First-principles data

| crystal | space group | case | theory | remark | result | measured |
|---|---|---|---|---|---|---|
| Mo2Re2S5Se3 | Pm | +4.5% shear strain between [010] and [001] | WC | doubtful: the cells may differ in a second way, such as a distortion that only some of them made, so their differences needn't come from the stated change | electronic DOS in a window of about ±0.4 eV centered on the Fermi energy 0.448 states/eV per atom | - |
| TaCo2Al | P4/mmm | - | r²SCAN | without LO-TO splitting | highest optical phonon frequency at Γ 358 cm^-1 | - |
| Li3Mn3SbO8 | C2/m | - | PBEsol | - | formation energy -1.7 eV/atom | - |
| Pt3Al7 | Im-3m | - | SevenNet-0 (machine-learned potential) | - | lowest optical phonon frequency at Γ (imaginary shown as negative) 42.44 cm^-1 | - |
| InGa2As3 | Imm2 | +1% biaxial strain in the (010) plane, other dimensions held | MACE-MPA-0 (machine-learned potential) | without LO-TO splitting | highest optical phonon frequency at Γ 236 cm^-1 | - |
| AlB2-type NbB2 | - | - | LDA | - | electronic DOS in a window of about ±0.2 eV centered on the Fermi energy 0.327 states/eV per atom; mean Fermi speed 8.445 10⁵ m/s | - |
| GeSi3O8 | P321 | P321 order with 12% unlike pairs | PW91 | doubtful: it includes the strain energy of another functional's geometry | ΔE relative to the P3 configuration -5.225 meV atom⁻¹ | - |
| Ti4CoNi3Si4 | Pm | - | r²SCAN | - | average distance from the Co site to its 12 nearest neighbors 2.604 Å | - |
| HgBe4Te5 | I-4m2 | - | PBEsol | - | cell volume per atom 24 Å³/atom | - |
| alpha-GeTe | R3m | - | PET-OMAD-S (machine-learned potential) | - | bulk modulus B_0 40 GPa | bulk modulus = 49.9 GPa |
| Sn4S7Se | Pm | - | PBE+D3(BJ) | doubtful | directionally averaged hole effective mass (harmonic mean) 0.726 m_0 | - |
| CdCO3 | R-3c | on the lattice of MnCO3 | PBE | - | C33 151.3 GPa; C44 46.08 GPa; Voigt-Reuss-Hill Poisson ratio ν_VRH 0.398; polycrystalline longitudinal sound velocity 6.247 km s⁻¹; shear sound speed (polycrystalline) 2.567 km s⁻¹; θ_D from elastic constants 394.9 K | - |